thermal ALD of Mo on Mo(110) from Mo((CH3)3CN)2Cl2, then (CH3)2NNH2 (doses: 10 Pa for 2 s then 100 Pa for 10 s, with 5 s purges) was studied in a mean-field microkinetic model on RPBE//rev-vdW-DF2 (worse than guessing on published processes) (remark: this model missed its lab check; the model has no sink for the precursor's carbon, so any that stays limits growth; no growth of Mo, with solid C favoured; that may be false, as this functional puts deposition too far uphill), where its net number of Mo atoms deposited per unit area per cycle at 300 °C equals 0.00 atoms/nm².
Mo(N(CH<sub>3</sub>)<sub>2</sub>)4/Si<sub>3</sub>H<sub>8</sub> thermal ALD of MoSi<sub>2</sub> on Si-terminated tetragonal MoSi<sub>2</sub>(112) (doses: 10 Pa for 2 s then 100 Pa for 10 s, with 5 s purges) was studied in a mean-field microkinetic model on rev-vdW-DF2 (worse than guessing on published processes) (remark: this model missed its lab check; growth from the precursor alone may be false; the model has no sink for the precursor's carbon, so any that stays limits growth; saturation is unsure, as dense layers rebuild the surface; unlimited, CVD-like growth from an endless supply of gas, off the film's composition, with solid Mo2C favoured), where its net number of Mo atoms deposited per unit area per cycle at 400 °C equals 11000 atoms/nm² and its net number of Si atoms deposited per unit area per cycle at 400 °C equals 14000 atoms/nm².
Within a mean-field microkinetic model on optB88-vdW//rev-vdW-DF2 (worse than guessing on published processes), thermal ALD of Mo5Si3 on Si-terminated Mo5Si3(110) from Mo(N(CH3)2)4, then SiH3Cl (doses: 10 Pa for 2 s then 100 Pa for 10 s, with 5 s purges) (remark: this model missed its lab check; growth from the precursor alone may be false; the model has no sink for the precursor's carbon, so any that stays limits growth; saturation is unsure, as dense layers rebuild the surface; unlimited, CVD-like growth from an endless supply of gas, off the film's composition, with solid C favoured) is found to have a net number of Mo atoms deposited per unit area per cycle at 200 °C of 0.33 atoms/nm² and a net number of Si atoms deposited per unit area per cycle at 200 °C of 0.00 atoms/nm².